Computed values

Formula & Case & Method & Remark & Quadrupole coupling C_Q of ⁶⁷Zn [MHz] \\
\hline
low-density amorphous InGaZnO$_{4}$ (5.24 g/cm³) & Zn atom (bonded to 4 O at 1.94 to 2.00 Å), pristine structure from quench run 5 & LAK on r²SCAN geometries & such values missed their lab check; a learned potential made the glass & -10.3 \\